Simulation summary

| formula | space group | system | method | remark | result | experiment |
|---|---|---|---|---|---|---|
| gas-phase dissociative ionization e⁻ + CoCl(tmeda) → CoCl⁺ + tmeda + 2 e⁻ | - | tmeda: tetramethylethylenediamine | B2GP-PLYP-D3(BJ)//ωB97X-D3(BJ) | not checked against measurements | 0 K thermochemical threshold energy 11.26 eV | - |
| CHC(CH)O* → CHC(C)O* + H* on Ru(10-15) | - | - | r2SCAN+rVV10//rev-vdW-DF2 | the same calculation in rev-vdW-DF2 missed its lab check | E_a from the adsorbed reactant 0.36 eV | - |
| reaction Cr(PF3)3(g) → Cr(PF3)2(g) + PF3(g) | - | - | ωB97M-V//ωB97X-D3(BJ) | not checked against measurements; a ground state's spin is unsure | 0 K bond dissociation energy 0.94 eV | - |
| a-GaZnO (Ga:Zn = 1:5) | - | Zn atom (bonded to 4 O; 3.46 Å from the defect) at interstitial H (charge -1; as H on metal; nearest metals Zn at 1.6 Å, Zn at 2.7 Å, Zn at 2.8 Å, Zn at 3.0 Å and Zn at 3.2 Å) | r2SCAN meta-GGA | such values missed their lab check; a learned potential made the glass; usually not the lowest form at this charge; includes a lasting rearrangement of the glass; the sign means little, as η is near 1 | C_Q(⁶⁷Zn) 17.6 MHz; quadrupolar asymmetry parameter η_Q 0.94 | - |
| the gas-phase dissociative ionization e⁻ + HNMe2 → NMe2⁺ + H + 2 e⁻ | - | parent molecule: dimethylamine | r2SCAN-D4//ωB97X-D3(BJ) | a ground state's spin is unsure; the ion is taken intact, though it has a lower isomer | 0 K thermochemical threshold energy 12.30 eV | - |
| H interstitial in an amorphous In-Zn mixed oxide (In:Zn = 1:1 by moles of metal) | - | 162-atom supercell, sample 1, E_F at the CBM, referenced to ½H2 | HISS | a learned potential made the glass; not checked against measurements; includes a lasting rearrangement of the glass | formation energy of a hydroxyl with two nearby trapped electrons at the most stable site in charge state -1 -0.82 eV | - |
| In-doped wurtzite AlN with In on 8.33% of cation sites | - | (0001) film, -2% biaxial strain, one Al44In4N48 SQS, single-domain | r2SCAN+rVV10 | not checked against measurements | piezoelectric modulus e33 1.12 C m⁻²; piezoelectric modulus e31 -0.71 C m⁻²; piezoelectric modulus e15 -0.48 C m⁻²; e31,f -1.00 C m⁻² | - |
| alpha-quartz SiO2 | P3221 | Pt on Si's site, in its lowest form at each charge | r2SCAN meta-GGA | the supercell may bias an open shell's anisotropy; not checked against measurements | formation energy sensitivity to equibiaxial tensile strain in the (001) plane for the defect with charge 0, ∂E_form/∂ε -74 meV/%; strain derivative of the defect formation energy for uniaxial stress along [100] (tensile strain positive), charge state 0, minimum over defect orientations -42 meV/%; maximum ∂E_form/∂ε over orientations, uniaxial tension along [100] with lateral relaxation, charge state 0 -11 meV/% | - |
| Σ17 (223)[1-10] symmetric tilt grain boundary in CsCl-type RuAl | - | - | LAK + Landauer transport | the same calculation in r2SCAN missed its lab check on pure metals' clean boundaries | AR 0.941 fΩ m²; R̄ 56.5 %; Landauer conductance per unit area 0.6003 ×10¹⁵ S/m² | - |
| hydrogenated amorphous silicon carbonitride (SiCN:H) with 21% H (modelled as Si46N32C26H28) | - | reaction Si-N + H2O → Si-OH + H-N of one molecule with one Si-N bond, at one 1.79 Å bond picked as typical, with the attacked Si bonded to 4 N, and the leaving N to 3 Si at angles of 115° and 124° to the bond, at the transition state | r2SCAN+rVV10 | the glass is a bond-switching model | net charge on the attacked Si by Bader partitioning 2.99 e; Bader charge on the leaving N atom -2.16 e; net Bader charge on the reacting molecule's O -1.38 e; Bader charge on the transferred H atom 0.55 e | - |
| amorphous Al2O3 surface with an OH density of 7.2 nm⁻² | - | 1-hexyne adsorbed, 1.11 nm² periodic slab model | transition-state theory on rev-vdW-DF2//r2SCAN+rVV10 | not checked against measurements; includes a surface proton's move; one patch of a glass that a learned potential made; the slab has a lower form | k_B T² d ln k_des/dT for molecular desorption at 250 °C 0.63 eV; log10[k_des,mol (s⁻¹)] at 150 °C 9.5; log10[k_des,mol (s⁻¹)] at 250 °C 11.0; log10[k_des,mol (s⁻¹)] at 350 °C 12.0; log10[k_des,mol (s⁻¹)] at 450 °C 12.6 | - |
| gas-phase dissociation In(vinyl) → In + C2H3 | - | - | r2SCAN-D4//ωB97X-D3(BJ) | not checked against measurements | 0 K bond dissociation energy 2.38 eV | - |
| antipolar Pbca phase of Hf0.5Zr0.5O2 with Y substituted on 6.25% of the cation sites and 1.56% of the O sites vacant for charge compensation | - | in-plane lattice fixed to the polar phase's (111) plane at +2% biaxial strain, most stable orientation of this phase, one Hf15Zr15Y2O63 special quasirandom structure | DFT-LDA | not checked against measurements | energy relative to the polar orthorhombic Pca2_1 film -9.4 meV per formula unit | - |
| amorphous phase of In-Ga-Zn-O with 1:3:2 cation stoichiometry | - | O atom (bonded to 2 Ga and 1 Zn at 1.85 to 2.01 Å), defect-free quenched configuration #2 | HSE06 on r2SCAN geometries | such values missed their lab check; a learned potential made the glass | ¹⁷O NMR quadrupolar coupling parameter C_Q 4.46 MHz | - |
| fluorinated monoclinic ZrO2(-111) surface at a F coverage of 18.0 nm⁻² | - | reaction Zr* + 4 F* + CH4(g) → Zr vacancy + ZrF3(CH3)(g) + HF(g) at a top Zr atom (originally bonded to already come out onto the surface, 6.4 Å from its site, and has 6 F), on a reconstructed surface, cell area 1.33 nm² | HSE06-D3(BJ)//r2SCAN+rVV10 | r2SCAN+rVV10 missed its lab check on which materials etch; the surface has many rebuilt forms, and lower ones may exist; the surface is metastable, as it has a lower form | overall energy of reaction per atom etched 4.72 eV | - |
| Sc substituting for Mo in free-standing monolayer 2H-MoS2 | - | - | rev-vdW-DF2 | a further charge may be stable | q at E_F = E_VBM + E_g/2 -1 e | - |
| tantalum carbide (TaC) | Fm-3m | - | DFT (PBEsol) | - | lattice parameter a 4.441 Å | a = 4.455 Å (B1 (NaCl), MC_x) |
| amorphous phase of In-Ga-Zn-O with 1:1:4 cation stoichiometry | - | In atom (neighbours O at 2.16, 2.16, 2.20, 2.22, 2.23 and 2.31 Å; nearest metal Zn at 3.05 Å; 5.56 Å from the defect) at an O vacancy (charge +1; the missing O was bonded to 4 Zn; nearest metals Zn at 2.0 Å, Zn at 2.1 Å, Zn at 2.2 Å, Zn at 3.2 Å and Zn at 3.3 Å) | r2SCAN meta-GGA | not checked against measurements; a learned potential made the glass; this method's Ga and In couplings were 30 to 70% too small in two measured radicals; the isotropic part lacks core polarization; this form is never the stable one in HSE06 | ¹¹⁵In hyperfine tensor average (A_xx + A_yy + A_zz)/3 85.8 MHz; ¹¹⁵In HFCC (smallest-magnitude principal component) 83.9 MHz; principal value of A(¹¹⁵In) with the second-largest magnitude 84.1 MHz; principal value of A(¹¹⁵In) with the largest magnitude 89.5 MHz | - |
| gas-phase abstraction Ni(EtCp)2 + H → Ni(cyclo[C(CH2CH2)CHCHCHCH])(EtCp) + H2 | - | - | r2SCAN-D4//ωB97X-D3(BJ) | the same calculation in ωB97M-V missed its lab check on activation energies; spin-contaminated; part of the path wasn't followed, so the barrier may be higher | enthalpy of activation at 298 K (doublet pathway, from separated reactants) 10.3 kJ mol⁻¹ | - |
| SiH3SiH2SiH2(ads) → SiH2SiH2(ads) + SiH3(ads) on mixed-terminated (Ni/Si) NiSi(111) | - | - | optB88-vdW//rev-vdW-DF2 | not checked against measurements | reaction energy for separately adsorbed reactants and products -1.07 eV | - |
| protolytic elimination of H2 from SiH2Cl2 + CH3OH to form SiHCl2OCH3 in the gas phase | - | - | transition-state theory with Eckart tunneling on PW6B95-D3(BJ)//ωB97X-D3(BJ) | the same calculation in ωB97M-V missed its lab check on rates | base-10 logarithm of the limiting high-pressure rate constant k_∞ in cm³ molecule⁻¹ s⁻¹ at 100 °C -29.4; base-10 logarithm of the limiting high-pressure rate constant k_∞ in cm³ molecule⁻¹ s⁻¹ at 200 °C -26.3; base-10 logarithm of the limiting high-pressure rate constant k_∞ in cm³ molecule⁻¹ s⁻¹ at 300 °C -24.2; base-10 logarithm of the limiting high-pressure rate constant k_∞ in cm³ molecule⁻¹ s⁻¹ at 400 °C -22.7 | - |
| amorphous Ga2O3 | - | Ga atom (bonded to 5 O; to 6 O without the defect; 1.98 Å from the defect) at an O vacancy (charge 0; the missing O was bonded to 4 Ga; nearest metals Ga at 1.4 Å, Ga at 2.0 Å, Ga at 2.1 Å, Ga at 2.2 Å and Ga at 3.4 Å) | r2SCAN meta-GGA | such values missed their lab check; a learned potential made the glass | gallium-71 quadrupolar coupling C_Q -19.6 MHz; quadrupolar asymmetry parameter η_Q 0.06 | - |
| HfZrO4 | Cmmm | In on Zr's site | HSE06 hybrid DFT | a lower state may be missing; a charge may not be stable; the carriers may be the host's own; the host's gap may be too narrow; not checked against measurements | donor level (+/0) above E_v 0.21 eV; donor level (+/0) below E_c 5.11 eV | - |
| N-vacancy defect near the interface between Si4O5N2 and Si(001) | - | d = 4.1 Å into a-Si4O5N2 from interface 1, 3 Si nearest neighbors, E_F − E_V(Si) = 0, N2-molecule chemical potential | HISS | one site in one model; not checked against measurements | defect formation energy E_f for q = 0 5.19 eV | - |
| F atom loss from gas-phase InF(OH)⁻ to give In(OH)⁻ | - | - | ωB97M-V//ωB97X-D3(BJ) | not checked against measurements | dissociation energy D_0 5.61 eV | - |
| hydrogen-terminated 4H-SiC(0001) surface with one H bonded to each topmost Si | - | reaction Si-H* + Hf(NMe2)4 → Si-Hf(NMe2)3* + HNMe2 (Hf(NMe2)4 = tetrakis(dimethylamido)hafnium), 0.98 nm² periodic slab model | r2SCAN+rVV10 | this method missed its lab check on barriers; from a constrained structure, not a true saddle; on the hexagonally stacked one of this polytype's two terraces | reaction barrier from the adsorbed state 0.89 eV; transition-state energy referenced to the reactants at infinite separation 0.30 eV | - |
| disordered RuO2 layer on Ru(0001), with 3.8 OH per nm² (a model of ruthenium's native oxide) | - | reaction Ru(tmm)(CO)3 → C7H5O3Ru* + H* (by C-H scission; Ru(tmm)(CO)3 = tricarbonyl(trimethylenemethane)ruthenium), 1.57 nm² cell | optB88-vdW//r2SCAN+rVV10 | not checked against measurements; its electronic state is in doubt; one patch of a glass that a learned potential made | reaction energy to the adsorbed products, relative to the separated reactants -0.07 eV | - |
| Ge(100)-(2×1), with one H on each dimer atom | - | C atom (in C2H6N; bonded to 3 H and N; one of 2 alike) of the adsorbed product of the step Ge-H* + SiMe3(NMe2) → Ge-NMe2* + SiHMe3, coverage 0.78 per nm² | PBEsol ΔSCF on r2SCAN+rVV10 geometries | the product may have lower forms | BE(C 1s) relative to E_vac of the surface prior to adsorption (single-line experimental calibration) 289.90 eV | - |
| interstitial B at the metastable form of the coincidence interface of Al-terminated θ-CuAl2(001) with Ta-terminated WC-type TaN(0001) | - | one solute atom per 1.08 nm², matched at 3:15 surface cells, rotated by 15°, TaN strained by 0.1% and -3.7% | r2SCAN meta-GGA | this method missed its lab check; an idealized interface, with no sites tried inside the TaN; the clean interface may be only metastable; the fracture surfaces are metastable; the host has moments that may be an artifact; the conductor would break within itself first | ΔW_sep per solute atom (Rice-Wang), solute on the CuAl2 fracture surface, negative for embrittlement 0.72 eV; change in ideal work of separation per unit area on solute segregation, solute remaining on the CuAl2 surface 0.11 J/m² | - |
| gaseous OsH4 | - | name: osmium tetrahydride | ωB97M-V without VV10//ωB97X-D3(BJ) | not checked against measurements | rotationally averaged electronic polarisability in the static limit 6.52 Å3 | - |
| clean (111) surface of iridium | - | Pt atom (in C8H13Pt; bonded to 4 C, and to 3 Ir of the surface) of the adsorbed product of the step Pt(MeCp)Me3 → Pt(MeCp)Me2* + Me*, θ = 0.98 nm⁻² | r2SCAN on r2SCAN+rVV10 geometries | the product may have lower forms | ground-state QTAIM charge of Pt 0.18 e; Bader charge of Pt with the core hole (hole charge included) 0.15 e; screening electrons gained by the adsorbate with the core hole (Bader count, which overstates charge transfer) 0.97 | - |
| gaseous InClBr | - | name: bromochloroindium | binary-encounter-Bethe (BEB) theory on Hartree-Fock orbitals with an ωB97M-V threshold | not checked against measurements | maximum total electron ionization cross section σ_max 10.9 Å²; E(σ_max) for electron-impact ionization 67 eV | - |